First-principles data

compound	system	functional	remark	result
2×1-reconstructed Si(100) slab with both atoms of every dimer singly H-terminated	surface Si atom (bonded to H and 2 Si, and to O of the adsorbate; 0.1 Å above the adsorbate-free surface's top heavy atom) beside reacted EtCOOH (inserted into a surface Si-Si bond), adsorbed at a surface density of 0.85 × 10¹⁴ per cm²	r2SCAN+rVV10	other products may be lower	d_Si-H 1.49 Å; minimum bond distance r_min(Si–Si) 2.33 Å; d_max(Si–Si) 2.37 Å; silicon–oxygen bond distance to the adsorbate 1.66 Å
Si3N4(0001) (β phase, NH2: 6.0 nm⁻², NH: 6.0 nm⁻²)	Si atom (in SiH3; bonded to 3 H, and to N of the surface) of the adsorbed product of the step N-H* + Si2H6 → N-SiH3* + SiH4, adsorbed at a surface density of 0.67 × 10¹⁴ per cm²	r2SCAN+rVV10	the product may have lower forms	d_Si-H 1.49 Å; d(Si–N_surf) 1.71 Å; height h above the top non-H atom of the adsorbate-free slab 1.6 Å
dehydrated amorphous SiO2 with strained, exposed Si sites and 1.4 free OH/nm²	Si atom (in H6NSi2; bonded to 3 H and N; one of 2 alike) of reacted trisilylamine (split into H6NSi2 (on Si) and SiH3 (on O)), adsorbed at a surface density of 0.69 × 10¹⁴ per cm²	r2SCAN+rVV10	one small patch, and a learned potential made the glass; the surface is metastable, as it has a lower form; other products may be lower	d_Si-H 1.48 Å; d_Si-N 1.74 Å; height h above the top non-H atom of the adsorbate-free slab 2.0 Å
(2×2)-O_hcp/Ru(0001) at θ_O = 0.25	Si atom (in H4NSi3; bonded to 2 H and N, and to Ru of the surface) of reacted trisilylamine (split into H4NSi3 (on O and Ru) and 5 × H (on Ru)), adsorbed at a surface density of 0.99 × 10¹⁴ per cm²	r2SCAN+rVV10	other products may be lower	d_Si-H 1.49 Å; d_Si-N 1.78 Å; d(Si–Ru_surf) 2.38 Å; height h above the top non-H atom of the adsorbate-free slab 1.1 Å
a-Al2O3 with F coverage of 7.2 nm⁻²	Si atom (bonded to 2 H and 2 Cl) of intact adsorbed SiH2Cl2, adsorbed at a surface density of 0.90 × 10¹⁴ per cm²	r2SCAN+rVV10	one small patch, and a learned potential made the glass; the surface is metastable, as it has a lower form	d_Si-H 1.46 Å; shortest Si–Cl bond length 2.03 Å; distance from Si to its farthest bonded Cl neighbor 2.13 Å; height h above the top non-H atom of the adsorbate-free slab 1.2 Å